Relaxed structures from a DFT study of interstitial O near the interface of amorphous HfO2 on amorphous Al2O3

They can include metastable forms and reference structures, such as a clean host or a free molecule. Learned potentials proposed many of the starting structures, and made any amorphous part.

A periodic cell (Al104Hf80O317), relaxed in HSE06:
501
Lattice="11 11 0 -11 11 0 0 0 23.3476" pbc="T T T"
Al 3.319 7.169 0.014
Al 3.313 18.17 0.008
O 0.761 15.528 0.144
O 0.763 4.523 0.158
Hf 0.052 17.564 0.224
Hf 0.051 6.559 0.255
Hf 1.198 9.52 0.332
Hf 1.192 20.513 0.347
Hf -6.298 13.302 0.435
Hf 4.699 13.291 0.43
O -1.321 3.071 0.513
O 3.769 5.46 0.523
O -8.591 11.182 0.531
O 2.412 11.189 0.515
O -1.323 14.082 0.506
O 3.759 16.463 0.521
O -3.855 7.275 0.597
O 7.144 7.256 0.618
Hf 8.174 12.836 0.794
Hf -2.83 12.853 0.794
Hf -6.473 9.997 0.96
Hf 4.525 9.996 0.968
Hf 8.078 8.941 1.071
Hf -2.926 8.953 1.077
O 1.748 18.612 1.149
O -0.926 19.242 1.142
O 1.747 7.626 1.16
O -0.947 8.229 1.156
O -6.574 7.829 1.322
O 4.428 7.824 1.329
O -2.405 10.997 1.468
O 8.598 10.979 1.466
O -3.538 4.995 1.59
O -3.53 15.971 1.575
O 1.005 1.951 1.691
O 1.001 12.957 1.675
O -4.675 9.833 1.792
O 6.326 9.822 1.787
Hf -5.653 5.81 1.854
Hf 5.35 5.817 1.859
O -0.823 5.631 2.011
O 4.401 12.137 1.993
O -6.599 12.153 1.999
O 5.059 14.748 1.95
O -5.939 14.757 1.963
O -0.811 16.657 2.006
Hf 0.082 14.787 2.145
Hf 0.077 3.781 2.16
O 0.858 9.902 2.33
O 0.888 20.848 2.357
O -7.564 9.939 2.624
O 3.408 9.928 2.619
O -3.949 12.765 2.604
O 7.062 12.751 2.606
Hf 2.35 11.732 2.745
Hf -8.639 11.726 2.755
Hf 2.904 19.002 3.05
O 1.628 4.427 3.081
Hf 2.891 7.99 3.059
Hf -0.348 8.395 3.15
O 1.636 15.413 3.064
Hf -0.329 19.31 3.148
O -2.55 9.05 3.16
O 8.451 9.016 3.153
Hf -2.567 5.27 3.331
O 3.893 6.267 3.313
Hf -2.564 16.263 3.305
O 3.903 17.279 3.313
Hf -3.597 10.904 3.362
Hf 7.405 10.882 3.355
O -1.458 3.487 3.533
O -4.404 6.467 3.493
O -1.446 14.498 3.534
O -4.389 17.453 3.496
O 1.155 7.239 3.7
Hf -5.7 13.63 3.666
Hf 5.299 13.635 3.663
O 1.202 18.176 3.692
O -7.506 12.825 4.14
O 3.489 12.83 4.128
O -1.575 6.979 4.173
O -1.576 17.947 4.194
O -3.911 3.958 4.328
O -3.891 14.977 4.343
O 1.269 11.869 4.443
O -2.028 11.588 4.483
O 8.978 11.555 4.475
O -9.72 11.843 4.454
Hf 2.635 5.136 4.626
O -6.463 15.229 4.622
O 4.515 15.237 4.598
Hf 2.603 16.174 4.611
Hf -3.525 7.938 4.73
Hf 7.471 7.923 4.732
O 6.37 9.739 4.707
O -4.629 9.758 4.715
O -7.753 8.548 4.924
O 3.238 8.531 4.93
O -0.242 9.185 4.988
Hf 8.396 13.5 5.044
O -0.221 20.138 4.974
O 6.464 12.555 5.147
Hf -2.602 13.529 5.07
O -4.532 12.577 5.163
Hf -0.228 11.132 5.489
Hf 10.777 11.091 5.482
O 1.918 3.503 5.589
Hf -5.276 5.56 5.617
O 1.911 14.529 5.586
O -3.237 6.034 5.721
Hf -5.263 16.55 5.666
O -3.248 17.059 5.794
O -5.219 7.59 5.865
O 5.766 7.581 5.856
O 1.345 6.049 6.043
Hf -6.342 9.284 6.011
Hf 4.652 9.28 6.006
O -0.924 5.087 6.127
Hf -0.453 7.181 6.07
O -6.811 11.267 6.094
O 4.184 11.26 6.068
Hf -8.369 12.615 6.104
Hf 2.639 12.635 6.089
O 1.323 17.064 6.059
Hf -0.494 18.195 6.124
O -0.71 2.061 6.178
O -2.427 8.608 6.228
O 8.587 8.612 6.217
O -0.718 13.095 6.204
O -0.941 16.114 6.187
O 3.817 16.886 6.44
O 3.824 5.87 6.461
O -9.588 11.012 6.836
O 1.411 11.033 6.829
O -2.877 3.168 6.901
O -2.887 14.191 6.931
Hf 0.645 4.125 7.023
O -6.643 13.82 7.016
O 4.358 13.811 6.982
Hf 0.65 15.141 7.034
Hf -5.34 12.247 7.2
Hf 5.66 12.229 7.177
O 0.925 8.206 7.309
O 0.913 19.203 7.337
O -1.098 10.633 7.404
O 9.907 10.614 7.41
O -4.709 5.005 7.492
Hf -2.562 5.108 7.467
O -3.263 11.833 7.54
O 7.738 11.81 7.505
Hf -2.57 16.123 7.526
Hf -3.064 9.841 7.587
Hf 7.932 9.826 7.588
O -4.718 16.015 7.554
Hf 2.563 6.951 7.653
O -5.106 10.123 7.679
O 5.892 10.108 7.658
Hf 2.564 17.957 7.652
O 1.607 2.419 7.843
O -1.4 6.922 7.841
O -7.285 8.694 7.826
O 3.703 8.696 7.825
O 1.604 13.431 7.832
O -1.436 17.962 7.907
Hf -1.564 1.789 8.08
Hf -1.568 12.815 8.107
O -0.924 3.794 8.414
O 1.49 5.345 8.406
Hf 0.637 9.938 8.354
O 1.539 16.332 8.412
Hf 0.642 20.937 8.377
O -0.921 14.819 8.45
O 3.864 11.789 8.632
Hf -6.113 15.024 8.639
Hf 4.907 15.022 8.596
O -7.119 11.794 8.676
O -4.994 13.354 8.945
O 6.011 13.352 8.913
O 4.098 5.884 9.288
O 4.153 16.882 9.284
O -0.004 0.798 9.383
O -2.593 9.226 9.367
O 8.397 9.244 9.387
Hf -6.69 9.932 9.403
Hf 4.266 9.94 9.402
O -0.026 11.808 9.377
O -2.608 5.47 9.522
Hf -8.782 12.655 9.627
Hf 2.22 12.65 9.595
O -2.593 16.485 9.586
O 3.191 3.509 9.702
O -8.86 10.339 9.737
O 2.115 10.349 9.721
O 3.229 14.49 9.677
Hf -1.562 7.315 9.852
O 2.264 7.314 9.933
O 0.006 8.664 9.907
Hf -1.588 18.35 9.918
O 2.29 18.3 9.941
O 0.009 19.675 9.942
O -2.12 2.166 9.995
O -5.177 8.457 9.993
O 5.749 8.464 10.008
O -2.102 13.212 10.042
Hf 2.175 5.217 10.289
Hf 2.254 16.209 10.287
O -5.129 10.943 10.427
O 5.86 10.962 10.36
Hf -1.415 4.038 10.519
O 0.833 14.768 10.539
O 0.79 3.764 10.557
Hf -1.379 15.071 10.557
Hf -6.44 7.143 10.841
Hf 4.452 7.164 10.835
O -5.353 14.979 10.807
O 5.641 14.977 10.783
Hf -5.403 12.889 10.893
Hf 5.601 12.901 10.871
O -0.464 6.025 10.994
Hf 7.213 9.625 11.046
O -0.421 17.059 11.02
Hf -3.738 9.589 11.063
O -7.32 8.972 11.214
O 3.605 8.992 11.231
O 3.725 12.459 11.228
Hf -0.811 0.837 11.315
Hf -0.804 11.874 11.318
O -7.286 12.49 11.261
Hf 1.572 19.928 11.343
Hf 1.501 8.896 11.352
O -2.6 7.858 11.49
O -2.751 18.834 11.501
O 1.286 1.435 11.594
O 1.302 12.422 11.564
O -2.749 11.269 11.756
O 8.241 11.26 11.771
O -2.75 4.416 12.04
O 3.171 5.951 12.004
O -4.835 6.492 12.013
O 6.016 6.496 12.035
O 3.307 16.924 11.995
O -0.828 2.695 12.121
Al -4.477 4.75 12.052
O -0.024 10.121 12.092
O -2.735 15.528 12.107
Al -4.483 15.785 12.068
O -0.005 21.104 12.115
Al 0.874 3.164 12.232
O -0.774 13.751 12.157
Al 0.961 14.129 12.204
Al -8.262 12.198 12.743
Al 2.763 12.158 12.715
O 6.453 13.041 12.702
O -4.534 13.055 12.714
Al 0.067 17.218 12.696
Al -0.266 6.251 12.756
O 1.082 7.444 12.814
O 1.278 18.464 12.805
Al -3.494 7.311 12.968
Al 7.218 7.448 12.965
O -4.137 9.076 12.997
O 6.682 9.18 12.965
O 0.917 15.745 13.017
O 0.65 4.767 13.098
O -8.861 10.432 13.212
O 2.102 10.454 13.229
Al -2.903 12.265 13.332
O 2.232 2.895 13.372
Al 8.095 12.28 13.35
O 2.281 13.805 13.387
O -1.931 6.304 13.552
Al 2.682 6.595 13.622
O 4.247 11.601 13.639
Al 2.856 17.572 13.628
O -6.757 11.634 13.662
O -1.175 11.721 13.65
O 9.814 11.708 13.678
O -4.42 4.567 13.844
O -1.348 16.947 13.777
Al 0.326 10.659 13.878
O -4.42 15.627 13.866
Al 0.329 21.638 13.883
Al -2.631 4.512 13.966
O -7.395 8.182 13.987
O 3.448 8.197 14.025
Al -2.632 15.434 14
O -2.296 17.985 13.973
Al -5.377 12.524 14.212
Al 5.61 12.512 14.197
O -2.384 2.776 14.289
Al -7.412 10.001 14.267
Al 3.533 10.024 14.294
O -2.405 13.729 14.298
O 4.318 5.857 14.494
O -3.992 11.432 14.528
O 6.986 11.433 14.545
O 4.41 16.854 14.501
Al 1.508 4.075 14.685
O -4.231 7.305 14.739
Al -4.165 9.668 14.672
Al 6.734 9.653 14.703
Al 1.562 15.061 14.664
O 6.545 7.484 14.773
O 0.857 1.171 14.883
Al -0.79 2.092 14.902
O 0.829 12.183 14.911
Al -0.784 13.096 14.891
Al -6.076 7.528 15.041
O 1.909 5.831 15.083
Al 4.757 7.535 15.062
Al -5.643 15.614 15.12
Al 5.407 15.581 15.137
O 1.984 16.826 15.054
O -0.198 9.622 15.21
O -0.2 20.599 15.213
O -0.185 3.79 15.334
O -5.816 9.493 15.311
O 5.065 9.539 15.346
O -0.166 14.803 15.26
O -5.779 13.808 15.374
O 5.227 13.771 15.404
O -2.776 9.162 15.638
O 8.174 9.197 15.631
O -2.585 5.181 15.793
O -7.941 10.788 15.777
O 3.029 10.848 15.793
O -2.603 16.137 15.775
Al -2.811 18.328 15.808
Al -2.795 7.286 15.9
O 2.385 3.177 15.991
Al -8.819 12.323 16.038
Al 2.154 12.36 16.05
O 2.399 14.195 15.996
O -1.03 7.061 16.208
O -1.381 12.206 16.307
O 9.639 12.198 16.317
O -1.067 18.065 16.304
Al -0.762 5.165 16.433
Al -1.689 10.41 16.359
Al 9.291 10.405 16.35
Al -0.778 16.18 16.392
Al 0.033 8.444 16.506
Al 0.02 19.433 16.527
O -6.668 7.349 16.694
O 4.209 7.315 16.724
Al 2.268 6.256 16.821
Al 2.254 17.241 16.796
O -5.189 15.88 16.872
O 5.856 15.874 16.88
Al -6.653 10.308 16.998
Al 4.309 10.318 17.004
Al -5.503 13.417 17.149
O 1.608 18.904 17.15
O 1.59 7.914 17.166
Al 5.508 13.382 17.18
Al -3.361 4.647 17.337
O -5.715 11.745 17.286
Al -3.397 15.69 17.319
O 0.722 16.462 17.308
O 0.711 5.489 17.358
O 5.301 11.709 17.412
O 7.246 13.839 17.376
O -3.766 13.864 17.362
O -3.675 18.128 17.431
O -3.64 7.163 17.493
O -0.657 9.698 17.634
O -2.993 10.979 17.612
O 8 10.987 17.607
Al -2.506 12.661 17.551
Al 8.52 12.652 17.565
O -0.665 20.707 17.63
O -8.538 12.536 17.747
Al 2.515 3.374 17.784
Al -5.375 7.638 17.828
Al 5.588 7.602 17.787
O 2.475 12.562 17.755
Al 2.536 14.398 17.785
O -1.427 4.363 17.933
O 3.163 5.153 17.908
O -1.409 15.387 17.925
O 3.191 16.182 17.89
O 5.49 9.316 18
O -5.468 9.356 18.039
O -8.037 10.065 18.201
O 2.93 10.076 18.204
Al 4.875 4.974 18.449
O -6.606 14.158 18.412
O 4.404 14.175 18.413
Al 4.901 15.99 18.444
Al 2.098 8.658 18.689
Al -4.114 10.249 18.71
Al 6.812 10.28 18.655
Al 2.114 19.652 18.675
O 1.151 3.532 18.956
Al 0.151 5.044 19.037
O 1.17 14.549 18.951
Al 0.145 16.04 18.997
O -1.859 2.044 19.137
O -3.382 5.121 19.074
O -1.876 13.058 19.117
O -3.388 16.135 19.058
O -5.677 6.586 19.177
O 5.3 6.576 19.16
Al -0.31 10.384 19.234
Al -8.319 11.503 19.249
Al -3.003 17.99 19.228
Al -0.312 21.376 19.231
Al -2.989 6.962 19.275
Al 2.679 11.517 19.251
O -1.269 6.864 19.512
O -3.342 8.858 19.51
O 7.615 8.878 19.454
O -1.288 17.895 19.498
Al -2.182 3.83 19.587
O -10.144 11.624 19.57
O 0.852 11.641 19.56
Al -2.186 14.848 19.564
O 0.662 8.989 19.681
O 0.675 19.984 19.658
O 1.111 17.255 19.934
O 3.055 18.925 19.943
O 1.118 6.253 19.968
O 3.045 7.93 19.951
O -4.296 11.434 20.091
O 6.696 11.43 20.088
Al 1 2.299 20.207
Al 1.001 13.316 20.199
O -8.248 12.993 20.282
O 2.752 13.001 20.288
O -5.654 15.442 20.261
O 5.354 15.444 20.268
O -1.556 10.796 20.383
O 9.445 10.772 20.387
Al -7.029 14.218 20.384
Al 3.977 14.223 20.386
Al -0.003 18.554 20.437
Al 0.004 7.551 20.461
O -7.215 10.65 20.534
O 3.778 10.654 20.532
Al -2.736 12.294 20.518
Al 8.26 12.27 20.521
O -0.738 15.225 20.534
O -0.74 4.224 20.552
Al 2.693 6.318 20.782
O 7.828 14.031 20.849
O -3.169 14.05 20.841
Al 2.682 17.318 20.765
Al -5.276 6.097 20.981
Al 5.729 6.105 20.96
O -3.735 6.987 20.999
O -3.743 18.008 20.964
O 2.984 4.541 21.124
Al -7.019 8.897 21.138
Al 3.981 8.899 21.135
O 2.985 15.547 21.114
Al -3.751 8.723 21.216
Al 7.247 8.745 21.169
Al -5.716 11.32 21.249
Al 5.281 11.314 21.248
O -5.933 13.257 21.416
O 5.065 13.258 21.423
O -5.335 9.385 21.539
O 5.662 9.388 21.527
Al -4.616 14.505 21.626
Al 6.387 14.498 21.638
O -6.674 6.98 21.71
O 4.326 6.976 21.706
O 0.493 2.423 21.92
O 0.489 13.43 21.911
Al -1.461 10.648 22.127
Al 9.541 10.628 22.13
O 0.06 19.08 22.148
O 0.066 8.079 22.17
O -2.52 12.034 22.299
O 8.481 12.015 22.3
Al -0.622 14.882 22.344
Al -0.617 3.878 22.36
O -4.598 5.105 22.405
O 1.947 6.358 22.432
O -2.611 9.33 22.43
O 8.378 9.315 22.419
O -4.59 16.116 22.383
O 1.943 17.361 22.413
O -1.551 5.539 22.73
O -1.554 16.54 22.718
O -7.875 8.983 22.778
O 3.132 8.981 22.781
Al 2.514 4.581 22.897
O -10.932 10.949 22.892
O 0.073 10.956 22.876
Al 2.513 15.583 22.889
O -5.828 11.411 23.027
O 5.172 11.402 23.025
O -8.164 13.821 23.237
O 2.836 13.824 23.228
Al 1.36 1.581 23.297
Al -3.219 5.736 23.331
Al 1.36 12.585 23.283
O -4.376 13.745 23.288
O 6.627 13.732 23.295
Al -3.22 16.73 23.323

A periodic cell (Al104Hf80O317, charge -1, net moment 1 μB), relaxed in HSE06:
501
Lattice="11 11 0 -11 11 0 0 0 23.3476" pbc="T T T"
Al 3.312 7.168 0.003
Al 3.308 18.173 0.015
O 0.759 4.53 0.15
O 0.761 15.523 0.152
Hf 0.04 6.564 0.251
Hf 1.2 9.523 0.319
Hf 0.047 17.558 0.251
Hf 1.182 20.51 0.341
Hf -6.305 13.303 0.438
Hf 4.702 13.301 0.44
O -1.322 3.079 0.506
O 3.758 5.458 0.512
O -8.595 11.178 0.524
O 2.41 11.193 0.504
O -1.325 14.071 0.506
O 3.762 16.465 0.521
O -3.888 7.261 0.62
O 7.153 7.266 0.603
Hf -2.834 12.839 0.796
Hf 8.17 12.851 0.801
Hf -6.498 10.005 0.964
Hf 4.521 9.998 0.958
O 1.742 7.624 1.133
O -0.981 8.213 1.149
Hf -2.954 8.948 1.077
Hf 8.07 8.951 1.073
O -0.938 19.24 1.148
O 1.745 18.617 1.154
O -6.586 7.835 1.328
O 4.422 7.823 1.317
O -2.417 10.984 1.468
O 8.596 10.994 1.46
O -3.544 4.978 1.582
O -3.54 15.976 1.581
O 0.999 1.952 1.681
O 1.002 12.961 1.675
O -4.699 9.837 1.794
O 6.323 9.834 1.769
Hf -5.66 5.824 1.861
Hf 5.334 5.814 1.862
O -0.834 5.624 2.002
O -6.617 12.15 1.995
O 4.397 12.137 1.992
O -5.952 14.755 1.958
O 5.052 14.757 1.963
O -0.827 16.644 2.004
Hf 0.072 3.78 2.157
Hf 0.067 14.784 2.158
O 0.847 9.884 2.311
O 0.864 20.872 2.346
O -7.588 9.939 2.629
O 3.398 9.927 2.601
O -3.966 12.757 2.591
O 7.039 12.76 2.59
Hf 2.351 11.736 2.741
Hf -8.661 11.729 2.759
Hf 2.866 7.987 3.034
O 1.621 4.424 3.074
Hf -0.372 8.394 3.141
O 1.616 15.431 3.07
Hf 2.882 19.003 3.061
O -2.587 9.039 3.157
O 8.44 9.038 3.154
Hf -0.358 19.361 3.153
Hf -2.579 5.257 3.318
O 3.868 6.265 3.3
Hf -2.589 16.267 3.324
O 3.881 17.279 3.311
Hf -3.627 10.9 3.367
Hf 7.385 10.898 3.36
O -1.464 3.479 3.524
O -4.413 6.455 3.495
O -1.468 14.492 3.528
O -4.412 17.463 3.476
O 1.129 7.229 3.655
Hf -5.714 13.632 3.669
Hf 5.296 13.639 3.672
O 1.161 18.214 3.692
O -7.523 12.825 4.138
O 3.477 12.849 4.116
O -1.612 6.964 4.161
O -1.595 17.964 4.181
O -3.908 3.957 4.338
O -3.919 14.962 4.325
O 1.259 11.867 4.422
O -2.047 11.581 4.467
O 8.968 11.569 4.468
O -9.744 11.848 4.455
Hf 2.609 5.147 4.63
O 6.317 9.73 4.645
O -6.49 15.232 4.615
O 4.514 15.239 4.619
Hf 2.603 16.162 4.622
Hf -3.559 7.928 4.729
Hf 7.446 7.935 4.729
O -4.643 9.754 4.732
O 3.185 8.53 4.902
O -7.778 8.555 4.931
O -0.281 9.191 4.96
O -0.259 20.155 4.987
O 6.467 12.54 5.132
O -4.552 12.561 5.142
Hf -2.624 13.518 5.055
Hf 8.392 13.505 5.058
Hf -0.24 11.134 5.468
Hf 10.753 11.103 5.5
O 1.897 3.504 5.581
O 1.904 14.518 5.579
Hf -5.302 5.557 5.668
Hf -5.304 16.556 5.666
O -3.271 17.041 5.747
O -3.271 6.049 5.769
O 5.74 7.582 5.831
O -5.251 7.592 5.866
O 1.275 6.057 6.014
Hf -6.368 9.291 6.024
Hf 4.616 9.276 5.962
O 4.169 11.26 6.028
O 1.303 17.058 6.042
O -0.97 5.061 6.13
Hf -0.549 7.164 6.066
O -6.83 11.275 6.097
Hf -8.383 12.622 6.104
Hf 2.633 12.631 6.09
O -0.955 16.089 6.148
Hf -0.499 18.181 6.088
O -0.734 2.065 6.197
O -2.437 8.586 6.224
O 8.525 8.628 6.228
O -0.732 13.091 6.178
O 3.782 5.9 6.435
O 3.787 16.909 6.436
O -9.601 11.008 6.832
O 1.391 11.032 6.802
O -2.911 3.146 6.923
O -2.912 14.176 6.913
Hf 0.629 4.107 7.025
O -6.654 13.835 7.031
O 4.35 13.792 7.012
Hf 0.632 15.119 7.023
Hf 5.637 12.203 7.187
Hf -5.373 12.262 7.219
O 0.832 8.22 7.259
O 0.887 19.206 7.324
O -1.132 10.643 7.384
O 9.885 10.61 7.416
O -4.749 4.981 7.527
Hf -2.595 5.086 7.49
O -3.3 11.831 7.532
O 7.71 11.787 7.543
O -4.735 16.025 7.538
Hf -2.585 16.107 7.493
Hf 2.45 6.977 7.599
Hf -3.101 9.841 7.563
O 5.862 10.078 7.601
Hf 2.522 17.968 7.648
Hf 7.899 9.801 7.654
O -5.135 10.113 7.681
O 1.591 2.397 7.84
O -7.316 8.698 7.829
O 3.646 8.679 7.752
O 1.612 13.415 7.827
O -1.457 17.94 7.846
O -1.433 6.889 7.858
Hf -1.6 1.783 8.103
Hf -1.588 12.794 8.09
O 1.65 5.226 8.329
Hf 0.613 9.948 8.332
O -0.934 3.8 8.431
O -0.925 14.786 8.417
O 1.506 16.33 8.396
Hf 0.622 20.947 8.378
O 3.873 11.718 8.603
O -7.115 11.785 8.682
Hf 4.902 14.981 8.681
Hf -6.109 15.071 8.696
O 6.002 13.3 8.933
O -5.004 13.376 8.958
O -2.676 9.214 9.346
Hf 4.309 9.828 9.342
O -0.014 11.801 9.349
O 4.149 16.851 9.336
O -0.043 0.8 9.386
O 8.389 9.24 9.438
Hf -6.727 9.915 9.422
O -2.655 5.463 9.533
O 4.188 5.915 9.477
O -2.592 16.441 9.544
Hf 2.269 12.601 9.576
Hf -8.769 12.662 9.622
O 3.216 3.485 9.711
O -8.883 10.346 9.744
O 2.1 10.307 9.69
O 3.175 14.488 9.681
O 1.955 7.263 9.763
O 5.804 8.366 9.823
Hf -1.63 7.327 9.855
O -0.114 8.74 9.885
Hf -1.57 18.32 9.863
O 2.267 18.298 9.909
O 0.01 19.668 9.927
O -2.152 2.199 10.004
O -5.235 8.451 10.021
O -2.111 13.168 10.008
Hf 2.279 5.305 10.277
O 5.896 10.873 10.312
Hf 2.203 16.218 10.28
O -5.151 10.939 10.425
Hf -1.41 4.078 10.53
Hf -1.383 15.032 10.532
O 0.809 3.902 10.582
O 0.784 14.808 10.566
O 5.645 14.903 10.794
O -5.349 14.966 10.849
Hf -6.478 7.128 10.87
Hf 5.711 12.789 10.886
Hf -5.418 12.881 10.888
O -0.578 6.081 11.046
O -0.454 17.044 11.01
Hf 4.79 7.187 11.064
O 3.559 8.847 11.06
Hf -3.768 9.601 11.071
Hf 1.476 8.804 11.24
O -7.38 8.955 11.237
Hf 7.197 9.534 11.192
O 3.799 12.451 11.203
Hf -0.843 0.859 11.309
Hf -0.767 11.814 11.29
O -7.293 12.47 11.265
O -2.677 18.754 11.43
Hf 1.515 19.895 11.351
O -2.675 7.861 11.49
O 1.351 12.439 11.53
O 1.277 1.481 11.573
O -2.719 11.238 11.768
O 8.189 11.316 11.764
O 3.201 6.08 11.996
O -4.883 6.451 12.024
O 3.206 16.941 12.012
O -0.825 2.726 12.095
O -2.762 4.433 12.066
Al -4.5 4.705 12.068
O 6.31 6.396 12.138
O 0.043 10.103 12.096
O -0.777 13.649 12.123
O -2.679 15.365 12.095
Al -4.403 15.656 12.119
O -0.018 21.127 12.106
Al 0.876 3.22 12.213
Al 0.92 14.142 12.209
O 5.515 8.946 12.348
Al -8.279 12.221 12.739
Al 2.803 12.188 12.689
O -4.509 13.048 12.698
O 6.487 13.086 12.747
Al -0.295 6.279 12.786
O 1.072 7.451 12.817
Al -0.204 17.231 12.759
O 1.129 18.44 12.826
Al -3.553 7.306 12.968
O -4.202 9.073 12.995
Al -3.343 18.271 13.049
O 0.609 4.79 13.139
O 0.694 15.742 13.094
O 7.536 9.09 13.222
O -8.879 10.467 13.228
O 2.179 10.491 13.237
Al -2.85 12.281 13.332
O 2.228 2.928 13.361
Al 8.114 12.316 13.354
O 2.268 13.865 13.356
O -1.972 6.348 13.589
Al 2.69 6.651 13.629
O 4.297 11.653 13.632
O -1.843 17.269 13.586
Al 2.738 17.601 13.626
O -6.757 11.655 13.658
O -1.146 11.682 13.69
O 9.83 11.747 13.666
O -4.436 4.571 13.87
Al 0.393 10.642 13.871
O -4.365 15.509 13.908
Al 0.325 21.666 13.876
Al -2.646 4.533 13.975
O -7.466 8.192 14.002
Al -2.573 15.483 14.018
O 3.465 8.193 14.095
Al 3.644 10.015 14.237
Al -5.357 12.531 14.195
Al 5.648 12.541 14.225
O -2.359 2.805 14.304
Al -7.423 10.024 14.263
O -2.339 13.745 14.309
O 4.406 5.854 14.461
O -3.975 11.438 14.522
O 4.364 16.851 14.495
O 7.036 11.466 14.579
Al 1.515 4.092 14.683
O -4.269 7.303 14.743
Al -4.174 9.672 14.666
Al 1.529 15.071 14.666
O 6.789 7.277 14.788
Al 6.922 9.689 14.75
O 0.866 1.194 14.888
Al -0.772 2.116 14.912
O 0.882 12.177 14.914
Al -0.75 13.071 14.914
Al -6.122 7.521 15.021
Al 4.901 7.522 15.008
O 1.965 5.831 15.076
Al -5.598 15.598 15.136
Al 5.376 15.595 15.149
O 1.943 16.831 15.07
O -0.152 9.613 15.212
O -0.205 20.638 15.222
O -5.834 9.496 15.3
O 5.227 9.467 15.268
O -0.163 14.792 15.335
O -0.163 3.797 15.368
O -5.769 13.773 15.408
O 5.238 13.776 15.442
O -2.763 9.152 15.602
O -2.577 5.193 15.802
O 8.212 9.169 15.836
O -7.921 10.821 15.783
O 3.164 10.846 15.767
O -2.552 16.158 15.824
Al -2.783 7.272 15.859
O 2.403 3.192 15.988
Al -8.808 12.348 16.036
Al 2.233 12.347 16.02
O 2.419 14.198 15.978
Al -2.798 18.311 15.965
O -1.01 7.059 16.203
O -1.027 18.067 16.238
Al -1.665 10.392 16.336
O -1.333 12.186 16.333
O 9.664 12.222 16.333
Al -0.745 5.178 16.441
Al 9.338 10.43 16.423
Al -0.746 16.163 16.442
Al 0.063 8.434 16.503
Al 0.045 19.449 16.507
O -6.705 7.329 16.683
O 4.308 7.308 16.679
Al 2.302 6.258 16.807
Al 2.283 17.253 16.803
O -5.148 15.862 16.892
O 5.852 15.895 16.887
Al -6.659 10.306 17.003
Al 4.363 10.309 17.013
O 1.629 7.913 17.159
Al -5.479 13.386 17.174
Al 5.54 13.376 17.203
O 1.617 18.914 17.152
Al -3.367 4.691 17.344
O 0.739 16.489 17.349
O 0.743 5.497 17.35
O -5.674 11.707 17.39
O 5.375 11.692 17.431
O -3.737 13.84 17.376
O 7.269 13.869 17.397
Al -3.367 15.66 17.351
O -3.635 7.151 17.467
O -3.656 18.107 17.524
O -0.648 9.679 17.629
O -2.984 10.965 17.59
Al -2.474 12.638 17.559
Al 8.559 12.697 17.588
O 8.061 11.028 17.675
O -8.513 12.548 17.745
O 2.522 12.551 17.733
O -0.603 20.706 17.656
Al 2.538 3.385 17.778
Al -5.38 7.61 17.794
Al 5.606 7.598 17.813
Al 2.551 14.387 17.77
O 3.195 5.16 17.9
O 3.198 16.166 17.892
O -1.402 4.4 17.952
O -5.487 9.322 18.006
O 5.526 9.314 18.006
O -1.383 15.38 17.965
O -8.046 10.071 18.2
O 2.96 10.075 18.189
O -6.588 14.155 18.417
O 4.423 14.164 18.418
Al 4.9 4.967 18.454
Al 4.904 15.982 18.453
Al 2.118 8.664 18.683
Al -4.166 10.283 18.661
Al 6.835 10.302 18.669
Al 2.111 19.658 18.683
O 1.188 14.533 18.944
O 1.172 3.537 18.953
Al 0.177 5.043 19.026
Al 0.175 16.027 19.024
O -3.374 5.148 19.083
O -1.86 13.041 19.132
O -3.368 16.113 19.092
O -1.823 2.084 19.16
O -5.678 6.586 19.165
O 5.301 6.569 19.177
Al -0.304 10.379 19.225
Al -8.309 11.511 19.247
Al 2.693 11.515 19.237
Al -2.993 7.001 19.264
Al -2.996 17.979 19.286
Al -0.292 21.377 19.262
O -1.279 6.925 19.517
O -3.381 8.885 19.478
O 7.625 8.893 19.482
O 0.862 11.641 19.534
O -1.283 17.912 19.531
Al -2.17 3.868 19.6
O -10.13 11.634 19.566
Al -2.164 14.831 19.59
O 0.69 9.002 19.679
O 0.693 19.989 19.699
O 1.123 6.27 19.95
O 3.065 7.934 19.942
O 3.061 18.923 19.94
O 1.117 17.254 19.957
O -4.297 11.434 20.087
O 6.707 11.448 20.103
Al 1.008 2.305 20.205
Al 1.008 13.306 20.199
O -8.241 12.996 20.285
O 2.759 12.994 20.282
O -5.641 15.436 20.269
O 5.349 15.452 20.266
O -1.545 10.778 20.386
O 9.459 10.796 20.399
Al -7.019 14.218 20.387
Al 3.976 14.224 20.388
Al 0.011 7.569 20.458
O -7.215 10.652 20.529
O 3.793 10.656 20.52
Al -2.733 12.274 20.524
Al 8.274 12.294 20.525
O -0.713 15.215 20.549
Al 0.009 18.555 20.466
O -0.722 4.256 20.556
Al 2.697 6.323 20.771
O 7.834 14.056 20.85
Al 2.693 17.32 20.778
O -3.152 14.035 20.859
Al -5.27 6.109 20.971
Al 5.727 6.098 20.977
O -3.742 7.014 20.988
O -3.75 18.015 20.988
O 2.988 4.545 21.111
Al -7.021 8.899 21.137
Al 3.988 8.905 21.134
O 2.983 15.544 21.119
Al -3.76 8.751 21.188
Al 7.246 8.756 21.188
Al -5.717 11.32 21.252
Al 5.286 11.328 21.251
O -5.926 13.254 21.415
O 5.069 13.266 21.419
O -5.343 9.394 21.541
O 5.662 9.397 21.545
Al -4.605 14.497 21.633
Al 6.387 14.507 21.637
O -6.675 6.98 21.709
O 4.327 6.977 21.708
O 0.49 2.429 21.912
O 0.499 13.422 21.912
Al -1.463 10.627 22.131
Al 9.534 10.652 22.143
O 0.068 8.096 22.168
O 0.07 19.085 22.174
O -2.527 12.011 22.302
O 8.477 12.038 22.303
Al -0.616 3.887 22.358
O -4.592 5.117 22.39
O 1.941 6.36 22.413
O -2.627 9.32 22.427
O 8.383 9.332 22.424
Al -0.614 14.876 22.358
O -4.583 16.109 22.388
O 1.943 17.358 22.423
O -1.561 5.548 22.727
O -1.552 16.537 22.72
O -7.882 8.981 22.774
O 3.131 8.985 22.769
Al 2.507 4.582 22.886
O -10.931 10.963 22.891
O 0.065 10.956 22.879
Al 2.512 15.585 22.895
O -5.837 11.412 23.028
O 5.166 11.416 23.024
O -8.169 13.821 23.224
O 2.84 13.828 23.231
Al 1.354 1.577 23.29
Al -3.227 5.739 23.335
Al 1.365 12.59 23.287
O -4.378 13.737 23.292
O 6.623 13.746 23.292
Al -3.217 16.73 23.334
